| Formula | Symmetry | Case | Theory | Remark | Result |
|---|---|---|---|---|---|
| amorphous InGaZnO4 slab bearing 6.9 OH per square nanometer of surface | - | band of the skeletal bend at N bonded to two C and Si (mixed with the torsion of CH3 bonded to C; skeletal bend at CH2 bonded to C and N; the 3rd highest in wavenumber of 3 such; one mode per cell) at the reacting site before the step O-SiH2(NEt2)* + H2O → O-SiH2(OH)* + HNEt2 (earlier: SiH2(NEt2)2 binds at O-H and loses NEt2 as HNEt2), supercell cross-section 1.2 nm² | GGA-PBEsol | such values missed their lab check in r2SCAN+rVV10; one small patch, and a learned potential made the glass | harmonic wavenumber 293 cm-1 |
| monoclinic ZrO2 | - | Nb–C complex (Nb_Zr–C_O), charge +3, at a 3-fold site of O, C1 symmetry, local vibrational mode: the only one | r2SCAN meta-GGA | its lab check passed, but had no case like this | harmonic wavenumber 920 cm-1; harmonic wavenumber (¹³C in place of ¹²C at the defect's C) 893 cm-1 |
| hydroxylated (-111) surface of monoclinic HfO2 with 2.3 terminal OH/nm² and 2.3 bridging OH/nm² | - | band of the rock of CH2 bonded to C and Si (mixed with the rock of CH3 bonded to C; rock of CH2 bonded to two C; the higher in wavenumber of 2 such; one mode per cell) at the reacting site after the step O-H* + Si(nPr)Cl3 → O-Si(nPr)Cl2* + HCl, supercell cross-section 1.3 nm² | r²SCAN+rVV10 | such values missed their lab check in r2SCAN+rVV10; the product may have lower forms | harmonic wavenumber 820 cm-1 |
| β-phase Si3N4 (0001) surface with areal densities of 6.0 NH2/nm² and 6.0 NH/nm² | - | band of the C-N stretch of N bonded to C and Mo (mixed with the rock of CH3 bonded to C; skeletal bend at C bonded to three C and N; the lower in wavenumber of 2 such; one mode per cell) at the reacting site after the step N-H* + Mo(NtBu)2(NMe2)2 → N-Mo(NtBu)2(NMe2)* + HNMe2, supercell cross-section 1.5 nm² | rev-vdW-DF2 | such values missed their lab check in r2SCAN+rVV10; the product may have lower forms | harmonic wavenumber 1177 cm-1 |
| α-Al2O3 | #167 | La–C complex (La_Al–C_Al), charge -1, C1 symmetry, local vibrational mode: the highest of 2 | PBEsol at r²SCAN's lattice | its lab check passed, but had no case like this | harmonic wavenumber 1087 cm-1 |
| amorphous SiO2 slab bearing 4.1 OH per square nanometer of surface | - | band of the symmetric C-H stretch of CH3 bonded to O (the higher in wavenumber of 2 such; one mode per cell) at the reacting site after the step O-H* + O-Hf(OMe)3* → (O)2Hf(OMe)2* + MeOH (earlier: Hf(OMe)4 monomer binds at O-H and loses OMe as MeOH), supercell cross-section 1.5 nm² | r²SCAN+rVV10 | such values missed their lab check in r2SCAN+rVV10; one small patch, and a learned potential made the glass; the product may have lower forms | harmonic wavenumber 2995 cm-1; anharmonic wavenumber (Morse estimate) 2863 cm-1; harmonic wavenumber with D in place of H 2143 cm-1 |
| bare Ru(0001) surface | - | band of the C-H stretch of CH3 bonded to Ru and Si (the higher in wavenumber of 2 such; 2 modes per cell) at the reacting site before the step SiMe3* → SiMe2* + Me* (earlier: SiMe3(NMe2) dissociates at its bond to NMe2), supercell cross-section 1.0 nm² | rev-vdW-DF2 | such values missed their lab check in r2SCAN+rVV10 | harmonic wavenumber (intensity-weighted mean) 2936 cm-1 |
| 2H-MoS2 | - | N–Cl complex (N_S–Cl_S), 2H polytype, at the measured lattice, charge -1, Cs symmetry, local vibrational mode: the 2nd highest of 4 | RPBE | - | harmonic wavenumber 567 cm-1 |
| 4H-SiC | #186 | O–Al complex (O_i–Al_Si), 4H polytype, charge 0, Cs symmetry, local vibrational mode: the highest of 2, mainly a stretch of C-O | r2SCAN meta-GGA | - | harmonic wavenumber 1238 cm-1; harmonic wavenumber (¹⁸O in place of ¹⁶O at the defect's O) 1209 cm-1; harmonic wavenumber (¹³C in place of ¹²C at a C 1.38 Å from the defect's O) 1212 cm-1 |
| h-BN | - | Mg–C complex (Mg_B–C_B), at the measured lattice, charge 0, C1 symmetry, local vibrational mode: the only one, mainly a stretch of N-C | GGA-PBEsol | may lie within the host's longitudinal optical band | harmonic wavenumber 1584 cm-1 |
| wurtzite AlN | P63mc | B on Al's site next to Ca on Al's site, charge -1, Cs symmetry, local vibrational mode: the 2nd highest of 3 | HSE06 at r²SCAN's lattice | may lie within the host's longitudinal optical band | harmonic wavenumber 935 cm-1 |
| silicon (111) surface terminated with one OH group per outermost atom | - | band of the Si-O stretch of OH bonded to Hf and Si (2 modes per cell) at the reacting site after the step O-H* + HfCl4 → O-HfCl3* + HCl, supercell cross-section 1.2 nm² | GGA-PBEsol | an idealized termination; the product may have lower forms | harmonic wavenumber (intensity-weighted mean) 693 cm-1 |
| zinc-blende Si0.5Ge0.5 | - | Sb–B complex (Sb_Si–B_Ge), an ordered alloy, charge 0, C3v symmetry, local vibrational mode: the highest of 3, 2-fold degenerate | HSE06 at r²SCAN's lattice | - | harmonic wavenumber (64-site cell, one k-point) 647 cm-1 |
| ordered Hf0.5Zr0.5O2 | #7 | Ti–C complex (Ti_Hf–C_O), polar orthorhombic phase, Hf and Zr in alternate (001) planes, charge -2, at a 4-fold site of O, C1 symmetry, local vibrational mode: the only one, mainly a stretch of Ti-C | PBEsol at r²SCAN's lattice | its lab check passed, but had no case like this | harmonic wavenumber 845 cm-1 |
| hexagonal La2O3(0001) hydroxylated to 10.0 OH groups per nm² | - | band of the bend of OH bonded to Hf and two La (the 4th highest in wavenumber of 4 such; one mode per cell) at the reacting site before the step O-HfCl3* + H2O → O-HfCl2(OH)* + HCl (earlier: HfCl4 binds at O-H and loses Cl as HCl), supercell cross-section 1.2 nm² | GGA-PBEsol | such values missed their lab check in r2SCAN+rVV10; one of several forms of this termination; less sure, as it couples to atoms that were held | harmonic wavenumber 566 cm-1 |
| cubic Y2O3 | #206 | Ge–Al complex (Ge_Y–Al_Y), charge -1, C1 symmetry, local vibrational mode: the 3rd highest of 3 found about its light atoms, mostly of atoms other than the defect's Al | PBEsol at r²SCAN's lattice | its lab check passed, but had no case like this; may lie within the host's longitudinal optical band | harmonic wavenumber 601 cm-1 |